First-principles data

Within DFT (r2SCAN), the (20-1) surface of Sr2MgReO6 (C2/m) (ending in SrO2 over O) is found to have a work function φ of 2.93 eV. Within DFT (r2SCAN), the (001) surface of ZnNi₄Ca₂P₃ (P4̄m2) (a half layer of Ni termination above Ca and, on the other side, a half layer of Ni termination above ZnP) is found to have a surface energy averaged over both terminations of 1.31 J m-2 and a mean direction-averaged surface stress (tensile positive) of 0.7 N/m. The (101) surface of Ge₅TeSe₄ (C2/m) (Ge₅TeSe₄ termination above Ge₅TeSe₄, from the bulk band edges) was studied in hybrid DFT (HSE06), where its VBM depth below vacuum equals 4.02 eV. GaTeF (Pnnm) was studied in r2SCAN+rVV10, where its E_form equals -1.42 eV atom⁻¹. The (112̄) surface of La₆N₃SeS₂ (C2/m) (3 La termination above N₃SeS₂) was studied in DFT (r2SCAN), where its half the trace of the surface stress tensor (tensile positive) equals 1.4 N/m. Within DFT (r2SCAN), the (110) surface of RuIrO4 (Cmmm) (ending in O over Ru and, on the other side, ending in O over Ir) is found to have a surface energy averaged over both terminations of 2.08 J m-2 and a mean direction-averaged surface stress (tensile positive) of 2.3 N/m. The (010) surface of TaCsB₂O₆ (Pmn2₁) (O termination above Cs and Ta, from the bulk band edges) was studied in hybrid DFT (HSE06), where its VBM depth below vacuum equals 6.64 eV. Within hybrid DFT (HSE06), a defect pair of oxygen at an interstitial site and aluminum replacing silicon (Oᵢ–Al_{Si}) in 4H-SiC is found to have a binding energy of the complex (Fermi level at the valence band maximum, positive if bound) of 1.40 eV, a binding energy of the complex (Fermi level in the middle of the gap, positive if bound) of 0.19 eV, a binding energy of the complex (Fermi level at the conduction band minimum, positive if bound) of -0.69 eV and a binding energy of the complex (neutral pair from neutral constituents, positive if bound) of 1.46 eV. A neutral oxygen vacancy (V_{O}) in larnite (Ca₂SiO₄) (site 4e at 0.28 0.51 0.06, O-rich) was studied in DFT (r2SCAN), where its formation enthalpy equals 5.99 eV. Within DFT (r2SCAN), the (100) surface of SnCaO₂S (P4mm) (CaO termination above SnOS, from the bulk band edges) is found to have an electron affinity (EA) of 3.01 eV. The (111) surface of Ti₂YO₅ (Pmmn) (O termination above O, O and TiO, from the bulk band edges) was studied in hybrid DFT (HSE06), where its VBM depth below vacuum equals 3.31 eV. A dilute Sn impurity in Ga₂NiY (Cmcm) was studied in DFT (r2SCAN) (remark: it replaces Ga; with a chemical potential of -0.81 eV for the replaced atom), where its solution energy referenced to the solute's elemental chemical potential equals -0.53 eV. Within DFT (r2SCAN), a neutral phosphorus vacancy (Vac_{P}) in filled Re3B-type V₃PN (P-rich) is found to have a defect formation energy without geometry optimisation of 2.98 eV and a change in net magnetic moment of 0.0 Bohr magnetons. Within r2SCAN+rVV10, WSn₂O₅ (P2₁/c) is found to have a theoretical minimum direct band gap of 2.24 eV and a bandgap calculated with spin–orbit coupling (SOC) of 2.18 eV. One manganese and one molybdenum atom with their lattice sites swapped in wolframite-type MoMnO₄ (P2/c) (charge: 0) was studied in r2SCAN+U, where its ΔE for site exchange of a nearby atom pair equals 2.39 eV. Within DFT (r2SCAN), the (010) surface of Mg2ZnS3 (Cc) (ending in MgZnS2 over Mg2S2, from the bulk band edges) is found to have a VBM depth below vacuum of 6.65 eV.